Calculated properties

the aqueous equilibrium [Zn(H2O)6]²⁺ + C3H6NO3⁻ ⇌ [Zn(C3H6NO3)(H2O)4]⁺ + 2 H2O, ligand, in any protonation state: L-serinate by ωB97M-V/SMD//B3LYP-D4 with 12 explicit outer waters (remark: this method missed its lab check; the method's mean absolute error on like measurements is 1.8 log units) -> common logarithm of the equilibrium binding constant at 25 °C 7.7, ΔG°_rxn(25 °C) -43.8 kJ/mol
reaction [Mn(H2O)6]²⁺ + H2PO4⁻ ⇌ [Mn(H2PO4)(H2O)5]⁺ + H2O in aqueous solution, ligand, in any protonation state: phosphate by r2SCAN-D4/SMD//B3LYP-D4 with no outer waters (remark: the same calculation in ωB97M-V/SMD missed its lab check; the method's mean absolute error on like measurements is 8.8 log units) -> common logarithm of the equilibrium binding constant at 25 °C 5.9
reaction [Al(H3SiO4)(H2O)5]²⁺ + H3SiO4⁻ ⇌ [Al(H3SiO4)2(H2O)4]⁺ + H2O in aqueous solution, ligand, in any protonation state: silicate by PBE0-D3(BJ)/SMD//B3LYP-D4 with 12 explicit outer waters (remark: the same calculation in ωB97M-V/SMD missed its lab check; the method's mean absolute error on like measurements is 2.2 log units) -> common logarithm of the equilibrium binding constant at 25 °C 4.4
[Co(C3H4N2)(H2O)5]^2+ + C3H4N2 <=> [Co(C3H4N2)2(H2O)4]^2+ + H2O (aqueous), ligand, in any protonation state: imidazole by r2SCAN-D4/SMD//B3LYP-D4 with 12 explicit outer waters (remark: the same calculation in ωB97M-V/SMD missed its lab check; the method's mean absolute error on like measurements is 1.9 log units) -> common logarithm of the equilibrium binding constant at 25 °C 1.9
[Pd(H2O)4]^2+ + C3H4N2 <=> [Pd(C3H4N2)(H2O)3]^2+ + H2O (aqueous), ligand, in any protonation state: pyrazole by PBE0-D3(BJ)/SMD//B3LYP-D4 with 12 explicit outer waters (remark: the same calculation in ωB97M-V/SMD missed its lab check; the method's mean absolute error on like measurements is 2.2 log units; a structure keeps a stray imaginary mode) -> common logarithm of the equilibrium binding constant at 25 °C 9.4
formation of [Ni(C5H10NO2S)(H2O)3]⁺ from [Ni(H2O)6]²⁺ and C5H10NO2S⁻ with release of 3 H2O in aqueous solution, ligand, in any protonation state: L-methioninate by PBE0-D3(BJ)/SMD//B3LYP-D4 with no outer waters (remark: the same calculation in ωB97M-V/SMD missed its lab check; the method's mean absolute error on like measurements is 8.8 log units) -> common logarithm of the equilibrium binding constant at 25 °C 19.7
the aqueous equilibrium [Au(NH3)2(H2O)2]³⁺ + NH3 ⇌ [Au(NH3)3(H2O)]³⁺ + H2O by r2SCAN-D4/SMD//B3LYP-D4 with no outer waters (remark: the same calculation in ωB97M-V/SMD missed its lab check; the method's mean absolute error on like measurements is 8.8 log units) -> common logarithm of the equilibrium binding constant at 25 °C 17.2
anation of [Ga(H2O)6]³⁺ by NO3⁻ in aqueous medium to yield [Ga(NO3)(H2O)5]²⁺ and H2O, ligand, in any protonation state: nitrate by PBE0-D3(BJ)/SMD//B3LYP-D4 with 12 explicit outer waters (remark: the same calculation in ωB97M-V/SMD missed its lab check; the method's mean absolute error on like measurements is 2.2 log units) -> common logarithm of the equilibrium binding constant at 25 °C 0.2